Simulation summary

With MACE-MPA-0+D3(BJ) (machine-learned potential), we obtain for Ge1 N4 O2 Si3 in P1 a bulk modulus B_0 of 98 GPa. With HSE06 hybrid DFT, we obtain for the (11-20) facet of Al3 As1 P2 in P3m1 (9.8 Å thin film) a calculated minimum direct band gap of 1.716 eV.